Computed values

compound  space group  method  remark  top optical phonon [cm-1]
BLiMgN2  I-4m2  GGA-PBEsol  without LO-TO splitting  1709